## YOBr (P4/nmm)
DFT (r2SCAN) results
density: 4.85 g/cm³
energy above competing phases: -91 meV/atom
cohesive energy: 6.00 eV/atom